crystal  case  theory  remark  result
Sigma 3 (111)[11̄0] symmetric tilt GB in fcc gold  pulled along its normal at 0 K with the lateral lattice held, 12-site bicrystal 2.9 Å across at its narrowest with boundaries 14 Å apart, 450 eV cutoff, strain counted from the clean bicrystal's length  r2SCAN meta-GGA  -  distance between the Au-Au neighbours that the load stretches most (at 0% strain) 2.92 Å; radius of the largest void, to the nearest nucleus (at 0% strain) 2.0 Å
SiO₂ layer on the 4H-SiC(112̄0) surface  C atom (bonded to 3 Si at 1.75 to 1.78 Å; 2.9 Å from the defect's centre; 1.0 Å into the 4H-SiC from the interface) at a C vacancy (charge 0; 2.2 Å into the 4H-SiC from the interface) in a stack  r2SCAN ΔSCF on HSE06 geometries  atoms' shifts narrowly missed their lab check; one small model of the interface; atoms move off their sites  core-level C 1s binding-energy shift (relative to the same atom without the defect) -3.79 eV